Simulation summary

formula, space group, system, functional, remark, result
FeMn2S4, Cm, "neutral manganese vacancy (4-fold site), periodic cell with 28 atoms", DFT-PBEsol, -, average nearest-neighbor outward relaxation at the defect site -0.102 Å; max. displacement of host atoms 0.361 Å
Sc6In2O, Fm-3m, -, DFT-PBEsol, -, frequency of the lowest Γ-point optical mode (negative values denote imaginary frequencies) 104.6 cm-1
Pb4S2SeTe, C2/m, -, DFT-r2SCAN, doubtful, hole effective mass mh* harmonically averaged over directions 0.144 m₀
Hf5GaSb3, P63/mcm, -, DFT (LDA), -, average DOS within approximately ±0.4 eV of the Fermi level 0.426 states/eV per atom
K2PdS2 (010) surface, Cmc21, 22.9 Å slab, HISS+SOC, -, computed lowest direct bandgap 2.185 eV
TiNiAl2 (110) surface, P4/mmm, 4.0 Å slab, DFT-r2SCAN, -, average DOS within approximately ±0.2 eV of the Fermi level 0.402 states/eV per atom; spin polarisation of the electronic states near the Fermi level -13.27 %; maximum spin magnetic moment on a single atom 0.752 μ_B
ZrInTe, I4/mmm, -, MACE-MPA-0 (machine-learned potential), -, shear modulus (VRH average) 37.91 GPa; E_Hill 98.18 GPa; stiffness matrix element C11 107.1 GPa; stiffness matrix element C12 75.01 GPa; stiffness matrix element C13 52.63 GPa; stiffness matrix element C33 144.7 GPa
MgTi3O6, R-3, -, DFT-PBEsol, doubtful: the gap is so narrow that the bands may be crossed or inverted, computed lowest direct bandgap 0.267 eV
rock-salt MgSe, Fm-3m, "C substituting for Se, 1 in 27", DFT-PBEsol, -, net spin magnetization integrated over the cell 2 μ_B; maximum spin magnetic moment on a single atom 0.961 μ_B
CdHgAsBr, Pmma, "sheet, 1 layer", SG4, -, IP 5.37 eV
FrNaLiP, Pmn21, -, DFT-PBEsol, -, effective mass of electrons 0.11 m₀
MgHf2O5, Cmc21, "neutral hydrogen at an interstitial site, 32-atom cell, chemical potentials of the pure elements", DFT-r2SCAN, -, defect formation energy 2.08 eV
Sc2RhGeSi, C2/m, "neutral germanium vacancy, 30-atom cell, chemical potentials of the pure elements", DFT-r2SCAN, -, defect formation energy 3.17 eV
Pt5Ni4Cu (110) surface, P4/mmm, 3.8 Å slab, DFT-r2SCAN, -, nearest-neighbor distance averaged over all atoms 2.522 Å; film thickness (nucleus to nucleus) 1.900 Å; shortest interatomic distance 2.502 Å
Ti3Cu4Si2, P-62m, "neutral titanium antisite on the copper site (12-fold site), 27-atom cell, chemical potentials of the pure elements", DFT-r2SCAN, -, defect formation energy 0.65 eV
CuMoO4-III, P-1, "lithium dopant on a molybdenum site, 1 out of 4", DFT-PBEsol, not the ground state, substitution energy E_sub 7.23 eV
MgZnRhO4, Imma, "boron dopant on a zinc site, 1 out of 4", DFT-PBEsol, doubtful, substitution energy E_sub -1.52 eV
In5SnSe6, Cm, dopant pair: middle, r2SCAN+SOC, -, average DOS within approximately ±0.4 eV of the Fermi level 0.080 states/eV per atom
ZrSn2S5Se, Cm, "sheet, 1 layer", r2SCAN+D3(BJ), -, computed Eg 0.91 eV
D022 NbAl3, -, "gold dopant on a niobium site, 1 out of 9", DFT (LDA), -, average DOS within approximately ±0.4 eV of the Fermi level 0.223 states/eV per atom
In2GaBSb4, Pm, -, DFT (LDA), -, cell volume per atom 28.0 A^3/atom
CdZn3S4, Pmn21, -, DFT-r2SCAN, -, E_form -0.91 eV per atom
Sc5Ag4Al (110) surface, P4/mmm, 9.6 Å slab, DFT-HSE06, -, computed Eg 0.00 eV
SiS2, -, "(010) film, about 12 Å thick, with O for the outermost S", HISS, -, conduction band minimum below the vacuum level 3.46 eV
Al2PAs, P1, "silicon dopant on an arsenic site (site 4 of 4), 1 out of 8", DFT-r2SCAN, -, a-axis lattice constant 3.919 Å; b-axis length 6.800 Å; c-axis length 13.59 Å; mean distance between the dopant and its 4 nearest neighbours 2.437 Å; volumetric strain based on volume per atom 0.098 %
Zr5TiN6, P-6, -, MACE-MPA-0 (machine-learned potential), -, bulk elastic modulus 215 GPa
Pt3Cu8, C2/m, "neutral copper antisite on the platinum site (next to 11 Cu and 1 Pt), 33-atom host supercell, Pt-rich regime", PET-MAD-S 1.6 (machine-learned potential), -, defect formation energy 0.66 eV
TiAlNb2C4, P-1, "neutral carbon vacancy (next to 1 Al, 3 Nb and 2 Ti), 32-atom cell, chemical potentials of the pure elements", r2SCAN+D3(BJ)-ATM, -, defect formation energy 0.62 eV
Sc12TiAl3, P4/mmm, "neutral titanium antisite on the aluminum site (site 2 of 2), periodic cell with 32 atoms", DFT-r2SCAN, -, average DOS within approximately ±0.4 eV of the Fermi level 1.308 states/eV per atom
MgCdTe2 (110) surface, Pmn21, 11.9 Å slab, DFT-r2SCAN, -, IP 5.82 eV
LiZn2GaS4, I-42m, "aluminum dopant on a zinc site, 1 out of 8", DFT-HSE06, -, computed largest eigenvalue gap in the neighborhood of the Fermi level 3.615 eV; computed ε(lowest unoccupied) − ε(highest occupied) 0.000 eV
PdAuIn4 (101) surface, P4/mmm, 3.7 Å slab, DFT-r2SCAN, -, surface energy 0.67 J m⁻²